At the r²SCAN+rVV10 level, an O-Hf3 dangling bond near the amorphous-HfO2/monolayer-WS2 heterointerface (1.8 Å into the amorphous HfO2 from interface 1, total charge 0, reaction: O-H + H′2 → O-H′ + HH′) (remark: one path at one site in one model; an end point may not be fully relaxed; more than one step, with one saddle converged; the path dips below its end; not checked against measurements) shows a backward barrier of 1.04 eV. According to HSE06 ΔSCF on r²SCAN+rVV10 geometries, a Cl atom (in Cl2H2O2W; bonded to W; accepting an H bond from O) of the adsorbed product of the step O-WCl3(OH)* + H2O → O-WCl2(OH)2* + HCl (earlier: WCl5 binds at O-H and loses Cl as HCl, then H2O replaces the grafted group's Cl with OH, releasing HCl) on α-cristobalite SiO2(101) with 4.9 single silanols per nm² (coverage 0.61 per nm²) (remark: not checked against measurements; the product may have lower forms) has an EB(Cl 2p3/2) − EB(Cl 2p3/2, Cl bonded to H in HCl gas) of -3.12 eV. According to HSE06 on r²SCAN geometries, an O atom (bonded to 3 Ga at 1.87 to 1.98 Å) in amorphous Ga2O3 (defect-free, quenched sample 6) (remark: such values missed their lab check; a learned potential made the glass) has a ¹⁷O quadrupole coupling C_Q (eQV_zz/h) of -2.85 MHz. According to binary-encounter-Bethe (BEB) theory on G0W0 levels//ωB97X-D3(BJ), gaseous Mo(CO)4(SMe2) (name: tetracarbonyl(dimethyl sulfide)molybdenum) (remark: not checked against measurements) has a total electron-impact ionization cross section at 8 eV of 0.259 Å², a total electron-impact ionization cross section at 10 eV of 1.47 Å², a total electron-impact ionization cross section at 12 eV of 2.82 Å², a total electron-impact ionization cross section at 15 eV of 5.04 Å², a total electron-impact ionization cross section at 20 eV of 11.0 Å² and a total electron-impact ionization cross section at 30 eV of 19.8 Å². At the DD-PBE0 on HSE06 geometries level, tantalum at the hafnium position in ordered Hf0.5Zr0.5O2 (#7) (polar orthorhombic phase, Hf and Zr in alternate (001) planes, charge -2, spin 1/2, about C1 symmetry, nucleus: Zr with 7 O at 2.04 to 2.25 Å, 3.4 Å from the atom with the most spin) (remark: this charge is never the stable one) shows a net unpaired spin inside the atomic Voronoi polyhedron of 0.014 electrons. At the r²SCAN ΔSCF on HSE06 geometries level, an N atom (bonded to 3 Si at 1.64 to 1.70 Å; 4.6 Å from the defect's centre; 3.7 Å into the amorphous Si3N4 from the interface at the N face (000-1) of Al0.25Ga0.75N) at an N vacancy (charge +1; 0.8 Å into the Al0.25Ga0.75N from the interface at the N face (000-1) of Al0.25Ga0.75N) in a stack of Si3N4 on polar Al0.25Ga0.75N surfaces (remark: atoms' shifts narrowly missed their lab check; one small model of the interface) shows a change in the same atom's N 1s binding energy on introducing the defect of 0.20 eV. According to RPBE, B on an interstitial site at the (211) twin boundary in C11b-structured MoSi2 (one solute atom per 0.85 nm²) (remark: not checked against measurements) has a Δ(2γ_int) per solute atom in the Rice-Wang model, solute in the as-cleaved position (negative = embrittling) of -0.04 eV. According to r2SCAN, a Zn atom (bonded to 3 O; to 4 O without the defect; 2.14 Å from the defect) at an O vacancy (charge +2; the missing O was bonded to 3 In and 1 Zn; nearest metals Zn at 2.1 Å, In at 2.4 Å, In at 2.5 Å, In at 3.0 Å and Zn at 3.7 Å) in amorphous oxide of In and Zn in the atomic ratio 2:1 (remark: such values missed their lab check; a learned potential made the glass; includes a lasting rearrangement of the glass) has a C_Q(⁶⁷Zn) of 48.3 MHz and a η (EFG) of 0.21. At the r²SCAN+rVV10//rev-vdW-DF2 level, Sc(Me-amd)Cp2 adsorbed on Al/Sc-terminated Al3Sc(111) precovered with 6.9 H per nm² (2.03 nm² cell, Me-amd: N,N'-dimethylacetamidinate) (remark: the same calculation in rev-vdW-DF2 missed its lab check on clean surfaces; the search may have missed a lower arrangement of the layer) shows a chemisorption or physisorption energy (negative if bound) of -0.93 eV and an E_ads − E_ads(clean surface), positive if weaker of 0.36 eV. At the transition-state theory on r²SCAN+rVV10 level, the reaction N2H4(g) + CH3* → N2H3* + CH4(g) (exchange with a surface group; the molecule's H atom bonds to the surface group's C atom, and the rest of the molecule stays on the surface) at a surface In atom on otherwise H-covered InN(0001) (H on three top atoms in four, a neighbouring In bears H, 1.30 nm² cell) (remark: not checked against measurements) shows a decadic logarithm of the rate per available site in 1/s, from the gas phase over the barrier, at 1 Torr and 550 °C of 3.3, a decadic logarithm of the rate per available site in 1/s, from the gas phase over the barrier, at 1 Torr and 700 °C of 3.0, a log10 of the rate constant in s⁻¹ from the adsorbed state at 400 °C of 3.5, a log10 of the rate constant in s⁻¹ from the adsorbed state at 550 °C of 5.1 and a log10 of the rate constant in s⁻¹ from the adsorbed state at 700 °C of 6.3. According to HSE06, platinum in an interstitial position in cubic ordered Mg0.125Zn0.875Se (#216) (an ordered alloy) (remark: a lower state may be missing; this method missed its lab check on levels) has a zero-phonon line (ZPL) for electron capture at q = +1 of 1.84 eV, a relaxation energy for electron capture in charge state +1 of 0.26 eV, a mean phonon energy of the q → q − 1 electron-capture transition with q = +1 of 26 meV, a HR factor S, lower limit (e⁻ capture, charge state +1) of 9.8, a classical energy barrier to non-radiative electron capture by the defect in charge state +1 of 2.44 eV and a peak photon energy emitted if electron capture by the +1 charge state is radiative of 1.58 eV. According to transition-state theory on r²SCAN+rVV10 with PBEsol's prefactor, an isolated Mn atom adsorbed at the B-type ledge of Pd(111) (triangular microfacet geometry) (remark: this method missed its lab check on barriers; the slab's magnetism may be an artefact) has a k_edge per path for hopping along the step foot (T = 25 °C) of 1.9e+07 s⁻¹, a k_edge per path for hopping along the step foot (T = 100 °C) of 2e+08 s⁻¹, a k_edge per path for hopping along the step foot (T = 250 °C) of 2.9e+09 s⁻¹ and a k_edge per path for hopping along the step foot (T = 400 °C) of 1.3e+10 s⁻¹. According to HSE06 ΔSCF on r²SCAN+rVV10 geometries, a Hf atom (in C9H17HfN2; bonded to 2 N and 5 C, and to 2 N of the surface) of reacted HfCp(NMe2)3 (split into C9H17HfN2 (on Al and N) and C2H6N (on Al)) on clean AlN(10-10) (coverage 0.59 per nm²) (remark: not checked against measurements; other products may be lower; less sure, as electrons probably drifted into a level that the hole pulls down; less sure for a transition metal in a compound) has a Hf 4f7/2 binding energy shift with respect to Hf coordinated by 3 N and 5 C in gas-phase CpHf(NMe2)3 of 1.20 eV. At the PBEsol ΔSCF on r²SCAN geometries level, interstitial Fe in 4H-SiC (P63mc) (4H polytype, charge +2, atom: Si with 4 C at 1.79 to 1.96 Å and 1 Fe at 2.11 Å, 2.1 Å from the defect) (remark: such values missed their lab check; the frozen core may make Si's shifts 10 to 20% too large) shows a Si 2p XPS chemical shift vs. the equivalent site in the defect-free crystal of 1.15 eV and a Si 2p BE shift referenced to the mean over Si sites in the pristine host of 1.17 eV. According to r²SCAN ΔSCF on r²SCAN+rVV10 geometries, an F atom (in C4F3; bonded to C; F-C 1.36 Å; one of 2 alike) of reacted hexafluorobutadiene (split into 3 × F (on La) and C4F3 (on La and O)) on adsorbate-free hexagonal La2O3(0001) (coverage 0.83 per nm²) (remark: not checked against measurements; other products may be lower; a little less sure, as it converged slowly) has a core-level F 1s binding-energy shift (relative to F bonded to C in gaseous C4F6, a weighted mean over 6 such atoms) of -2.82 eV and a final-state (screening) part of the F 1s shift (relative to F bonded to C in gaseous C4F6, a weighted mean over 6 such atoms) of -1.43 eV. At the r²SCAN molecular dynamics level, the recoil ejection of H from the surface of (100) face of silicon, 2×1 reconstructed and covered with one hydrogen per dimer atom, after gaining 5.1 HCl units per square nanometer (kick along the outward normal to the H atom, which has 1 H-Si bond to the surface and lies 1.55 Å below the highest atom, 1.18 nm² cell at 0 K, one trajectory after a recoil of 4.123 eV) shows a normal component of the H kinetic energy after 1.98 fs of 3.35 eV, a normal component of the H kinetic energy after 4.31 fs of 1.93 eV, a normal component of the H kinetic energy after 7.44 fs of 0.79 eV, a normal component of the H kinetic energy after 12.57 fs of 0.25 eV, a normal component of the H kinetic energy after 25.32 fs of 0.02 eV and a normal component of the H kinetic energy after 62.42 fs of 0.01 eV. At the RPBE level, Sn migration along a Σ3 [1-10](112) symmetric tilt boundary of bcc-Mo (remark: the same calculation in r2SCAN missed its lab check) shows an Em of the substitutional Sn–Mo vacancy pair along [1-10] of 1.68 eV and an Em of the substitutional Sn–Mo vacancy pair along [11-1] of 1.42 eV. According to rev-vdW-DF2, SiI2OC(CH3)(CHC(CH3)(O)) adsorbed on Ni/Si-terminated NiSi(010) (axes b < a < c) (remark: this method missed its lab check) has an E_f vs. CH4(g), H2O(g), SiH4(g), HI(g) and H2(g) of 0.12 eV. According to r²SCAN+rVV10 on rev-vdW-DF2 geometries, an ordered monolayer of the carboxylic acid C13H23F3O2 (R-COOH → RCOO* + ½ H2, R = 12,12,12-trifluorododecyl) on bare Ni(111) (3.85 molecules per nm², 1 per cell) (remark: not checked against measurements) has a per-molecule reaction energy ΔEr (from the uncoated surface and gaseous reactant, ΔEr < 0 favorable) of -2.15 eV and a work function Φ of the uncoated substrate of 5.00 eV. According to r2SCAN, diffusion of the O self-interstitial along the (110) twin boundary in monoclinic ZrO2 (charge 0) (remark: this method missed its lab check) has a point-defect segregation energy from bulk ZrO2 (negative if exothermic) of -0.34 eV. According to binary-encounter-Bethe (BEB) theory on G0W0 levels//ωB97X-D3(BJ), gaseous Sb(CF3)2 (name: bis(trifluoromethyl)antimony) (remark: not checked against measurements) has a total electron-impact ionization cross section at 70 eV of 13.2 Å², a total electron-impact ionization cross section at 100 eV of 13.8 Å², a total electron-impact ionization cross section at 200 eV of 12.3 Å², a total electron-impact ionization cross section at 500 eV of 7.93 Å² and a total electron-impact ionization cross section at 1000 eV of 5.01 Å². At the PBEsol + harmonic transition-state theory on rescaled r²SCAN geometries and vibrations level, S migration by the interstitial mechanism in Ta (Im-3m) (under 1 bar of S2, as if the solution stayed dilute and no compound formed) (remark: not checked against measurements; beyond the dilute limit, so only a formal value) shows a common logarithm of the permeability coefficient in atoms per metre per second at 100 °C of 13.5, a common logarithm of the permeability coefficient in atoms per metre per second at 400 °C of 15.1 and a common logarithm of the permeability coefficient in atoms per metre per second at 800 °C of 16.0. At the HSE06 level, interstitial H near the interface of HfO2 on GaN(0001) (2.4 Å into the GaN from interface 2, the N face, (000-1), of GaN against HfO2, bonded to 1 N at charge +1, bonded to 3 Ga at charge -1) (remark: one site in one model; its depth differs with its charge; this method missed its lab check) shows an effective Hubbard correlation energy U of the defect at charge 0 of -4.07 eV. According to r²SCAN+rVV10, the clean Cu(100) surface after uptake of 1.0 F atoms/nm² (1.01 nm² cell) (remark: from a provisional projection) has an average back-bond ICOHP to Cu before surface modification (bonds that stay intact, surface Cu that receives 1 added F) of -0.91 eV and a bond-averaged ICOHP for intact back bonds from surface Cu with 1 added F to neighboring Cu, after modification of -0.80 eV. According to PW6B95-D3(BJ)//ωB97X-D3(BJ), the gas-phase ligand exchange VOCl3 + SiH2Cl2 → VH(O)Cl2 + SiHCl3 (remark: not checked against measurements) has an enthalpy of activation at 298 K (singlet pathway, from separated reactants) of 87.1 kJ mol⁻¹. At the LC-ωPBE-D3(BJ)/SMD//B3LYP-D4 with no outer waters and a literature proton hydration energy level, the aqueous equilibrium [Cd(C6H6O7)(H2O)3] + 2 H2O ⇌ [Cd(C6H5O7)(H2O)5]⁻ + H⁺ (ligand, in any protonation state: citrate) (remark: the same calculation in ωB97M-V/SMD missed its lab check; the method's mean absolute error on like measurements is 4.1 log units) shows an acid ionization constant (pK_a) at 25 °C of 10.7. At the r²SCAN+rVV10 level, GaN(0001), with NH2 on three in four of the top Ga atoms and NH3 on the rest, after replacing 1.0 NH2 per nm² by Br (1.05 nm² cell) (remark: the polar slab has an unscreened field) shows an average Bader charge on added Br atoms coordinated to 1 Ga of -0.62 e and a d_Br-Ga (avg.), added Br bound to 1 Ga of 2.478 Å. According to RPBE//r²SCAN+rVV10, the reaction NH3(g) → N(surface) + 3/2 H2(g) on clean Rh(111) surface after uptake of 1.3 N atoms/nm² (0.75 nm² cell) (remark: r2SCAN+rVV10 missed its lab check; its electronic state is in doubt; r2SCAN+rVV10's magnetism here may be an artefact) has a ΔEr averaged over coverage from 0 to this value of 0.78 eV. At the DLPNO-CCSD(T)/CBS//B3LYP-D4 plus ωB97M-V/SMD solvation level, the aqueous oxidation of the Si-Si bond of SiH3-SiH3 (a cluster model of silicon) by Cl2 (3 further explicit waters, etchant at 1 mol/L, one-step oxidation) (remark: this method missed its lab check) shows a Δ‡G at 25 °C (greatest increase from the reactants or any preceding local minimum) of 101.4 kJ mol⁻¹ and a log10 of the pseudo-first-order Eyring rate constant per bond in s⁻¹ at 25 °C and 1 mol/L etchant of -5.0. According to r²SCAN+rVV10, a free-standing (101) film of 6 cation layers cut from tetragonal (P42/nmc) ZrO2 (indexed on a 3.6 × 3.6 × 5.2 Å cell, bare, doped with 1 Al for Zr and 1 F for O per 45 Å² cell, dopants in the outermost cation layer) (remark: not checked against measurements) has a mean CN_eff(Al) of 4.7, an average Al bond length of 1.858 Å, an average net Bader charge per Al atom of 2.50 e, an average number of cation neighbors of F of 2, an average F bond length of 2.300 Å and an average net Bader charge per F atom of -0.77 e. According to r²SCAN+rVV10, the polar Pca2₁ phase of Hf0.5Zr0.5O2 doped with N on 3.12% of anion sites and compensated by vacancies on 1.56% of O sites ((111) film at 0% biaxial strain, one quasi-random Hf16Zr16O61N2 cell) has a mean net Bader charge of Hf of 2.72 e, a mean net Bader charge of Zr of 2.67 e, a mean net Bader charge of O of -1.36 e and a mean net Bader charge of N of -1.71 e. At the r²SCAN+rVV10 with HSE06 band edges level, oxygen in an interstitial position in stibnite Sb2S3 (#62) (in the growth that favours it most, with chemical potentials relative to the elements of -1.96 eV for O) (remark: a lower state may be missing; not checked against measurements) shows a defect formation energy ΔHD,q (q = -2, EF = EV) of 2.64 eV and an E_form (EF at midgap) of 0.82 eV.